Simulation summary

| crystal | symmetry | case | theory | remark | result |
|---|---|---|---|---|---|
| SrZn2Al5 | Immm | (010) surface plane, film 7.3 angstroms in thickness | HSE06 | - | work function 3.9 eV |
| ScHfCu | I4mm | neutral Cu monovacancy, 27-atom simulation cell | PBEsol | - | density of states within about 0.4 eV of the Fermi level 1.162 states/eV per atom |
| Sr2MgIr4Ge3 | P-4m2 | - | HSE03 | - | density of states within about 0.4 eV of the Fermi level 0.313 states/eV per atom |
| Pd3AgCu2 | P-3m1 | neutral antisite Pd on the Ag sublattice, 54-atom simulation cell | r2SCAN | - | mean outward shift of the defect site's first shell of neighbours -0.011 Å; largest shift of a host atom 0.014 Å |
| MgPt2Al | I4/mmm | substitutional Ag on the Mg site, 1-in-8 replacement | LDA | - | density of states within about 0.4 eV of the Fermi level 0.268 states/eV per atom |
| TiMnFe2Ir2Al2 | P-4m2 | neutral antisite Ir on the Fe sublattice, 32-atom simulation cell | PBEsol | - | density of states within about 0.4 eV of the Fermi level 0.484 states/eV per atom; spin polarisation near the Fermi level 79.39 %; net spin moment of the cell 13.03 μB; largest spin moment on one atom 2.829 μB |
| Sc6Te3SeS2 | C2/m | (010) surface, 5.8 Å film | HSE06 | - | work function 3.0 eV |
| Ga5Al3As7Sb | Pm | neutral As monovacancy (site 4 of 7), 32-atom simulation cell | LDA | doubtful | net spin moment of the cell 0.000 μB; largest spin moment on one atom 0.000 μB |
| SrRu2GeAs | I4mm | (100) surface, 8.5 Å film | HSE06 | - | computed band gap 0.0 eV |
| ScHfTaO6 | P42nm | (100) surface, 4.8 Å film | MACE-MPA-0 (machine-learned potential) | - | surface energy 1.0 J/m² |
| NbNi2Te2Se | P21/m | - | r²SCAN+D3(BJ) | - | volume 21 Å³ per atom |
| LiNi2Si | - | (110) surface slab, thickness ≈ 10 Å, Mg substituted for the outermost Li | r2SCAN | doubtful | density of states within about 0.2 eV of the Fermi level 0.546 states/eV per atom |